DFT results

- Ta2N (P-31m), Hf migration by the vacancy mechanism, on Ta's site, paired with a vacancy of Ta: r²SCAN QTAIM (Bader) net atomic charge of Hf at the saddle point 1.13 e, local magnetic moment on Hf in the transition state 0 μB, relaxation volume at the saddle point -2.7 Å3, minimum Hf-N distance at the transition state 2.60 Å, minimum Hf-Ta distance at the transition state 2.72 Å
- fluorinated monoclinic HfO2(-111), with 18.3 F per nm², surface Hf atom (bonded to 3 O and 4 F, and to F of the adsorbate; 2.1 Å below the adsorbate-free surface's top heavy atom) beside intact adsorbed BF3, coverage 0.76 per nm²: r2SCAN on r2SCAN+rVV10 geometries (remark: the surface is metastable, as it has a lower form; a bond of the surface opens) Hf Bader charge (ground state) 2.74 e, atoms-in-molecules (AIM) charge on Hf with the core vacancy present and its charge counted 2.94 e
- interstitially incorporated Hf in amorphous NbN, geometry-optimized from the largest cavities, site average: r²SCAN (remark: a learned potential made the glass) q<sub>Bader</sub>(Hf) at the energy minimum 2.00 e, Bader atomic volume of Hf in the relaxed resting position 11.5 Å3, magnetic moment of Hf at rest (not at a saddle point) 0 μB, shortest interatomic distance from Hf after relaxation 2.13 Å
- A-type lanthanum oxide, Hf<sub>La</sub>-Hf<sub>La</sub> associate, charge 0, on the O site with 4 La at 2.37 to 2.45 Å, atom: Hf with 5 O at 2.06 to 2.13 Å, part of the defect: r²SCAN net Bader charge on Hf in the ground state 2.12 e